DFT results

Formula  Space group  Functional  d ln M/d ln V  Incompressibility K [GPa]
MnFe  C2/m  DFT (r2SCAN)  0.66  106